Calculated properties

La3CuGeS7 (space group P63), Fe on Cu's site by r2SCAN with HSE06 band edges -> FWHM at room temperature of the luminescence from hole capture by a centre of charge 0 0.35 eV
indium(III) fluoride (space group R-3c), F vacancy (V_F) by r2SCAN with HSE06 band edges -> FWHM at room temperature of the luminescence from hole capture by a centre of charge -1 0.78 eV
InO3Si (space group P-31m), C at the O position (C_O) by r2SCAN with HSE06 band edges -> luminescence band width at room temperature for capture of an electron by the defect with charge 0 0.65 eV
CuAu-ordered Ga0.5Al0.5As (space group P-4m2), As on the Ga site (As_Ga) by HSE06 hybrid DFT -> FWHM at room temperature of the luminescence from hole capture by a centre of charge 0 0.22 eV
h-BN (space group P63/mmc), B vacancy by HSE06 hybrid DFT -> luminescence band width at room temperature for capture of an electron by the defect with charge 0 0.55 eV
CaO5Si2 (space group P-1), Al at the Si position (Al_Si), site 1a at 0 0 0 by r2SCAN with HSE06 band edges (remark: further charges may be stable) -> luminescence band width at room temperature for capture of an electron by the defect with charge 0 0.89 eV
SrZrO3 (space group Pnma), O vacancy, site 4c at 0.48 0.25 0.57 by HSE06 hybrid DFT (remark: further charges may be stable) -> FWHM at room temperature of the luminescence from hole capture by a centre of charge +1 0.63 eV
orthorhombic magnesium silicon nitride, N vacancy (V_N), site 4a at 0.11 0.16 0.42 by r2SCAN with HSE06 band edges -> FWHM at room temperature of the luminescence from hole capture by a centre of charge 0 0.63 eV
MgTa2O6 (space group Pbcn), O vacancy, site 8d at 0.08 0.12 0.59 by r2SCAN with HSE06 band edges -> FWHM at room temperature of the luminescence from hole capture by a centre of charge +1 0.70 eV
Sr6Pd5O15 (space group C2), Cl on O's site, site 4c at 0.14 0.85 0.85 by r2SCAN with HSE06 band edges (remark: further charges may be stable) -> FWHM at room temperature of the luminescence from hole capture by a centre of charge 0 0.52 eV
LN-type zinc metastannate, Cr at the Sn position (Cr_Sn) by r2SCAN with HSE06 band edges -> luminescence band width at room temperature for capture of an electron by the defect with charge +1 0.59 eV
Rb2Bi2(SeO3)3F2 (space group Cm), Cl on O's site, site 4b at 0.31 0.22 0.04 by r2SCAN with HSE06 band edges (remark: further charges may be stable) -> luminescence band width at room temperature for capture of an electron by the defect with charge +1 0.75 eV